When a magnesium dopant on a hafnium site next to a carbon dopant on an oxygen site (MgHf–CO) in monoclinic hafnium dioxide (space group P21/c) (charge +1, spin 1/2, on the O site with 3 Hf at a mean 2.08 Å, about C1 symmetry, nucleus: Hf with 6 O at 2.03 to 2.23 Å and 1 C at 2.40 Å, 2.4 Å from the atom with the most spin) is calculated with PBEsol on HSE06 geometries (remark: the isotropic part lacks core polarization), the isotropic hyperfine coupling constant of ¹⁷⁷Hf is 70.1 MHz and the dipolar ¹⁷⁷Hf hyperfine coupling constant T (A∥ = a_iso + 2T) is 6.00 MHz.